Calculated properties

crystal & system & method & remark & work function of the uncoated surface [eV] \\
\hline
clean Ir(111) & ordered monolayer of the phosphonic acid C8H19O3P (R-PO(OH)2 → RPO3H* + ½ H2, R = octyl), areal density 5.24 nm⁻², 1-molecule supercell & BEEF-vdW on rev-vdW-DF2 geometries & not checked against measurements & 5.72 \\
clean Ru(0001) & ordered monolayer of the phosphonic acid C12H27O3P (R-PO(OH)2 → RPO3* + H2, R = dodecyl), areal density 3.97 nm⁻², 1-molecule supercell & optB88-vdW on rev-vdW-DF2 geometries & not checked against measurements; noisy by about 0.05 eV & 5.32 \\